Calculated properties

PbSi2C3 (1 0 0) surface [Imm2], 6.5 Å film by HSE06 => calculated minimum direct band gap 1.283 eV